Computed values

| Compound | Symmetry | Method | Formation energy from the elements [eV atom⁻¹] |
|---|---|---|---|
| KRbAl2Si2 | P4mm | DFT-LDA | -0.13 |
| CsKNaLuF6 | #82 | hybrid DFT (HSE06) | -3.43 |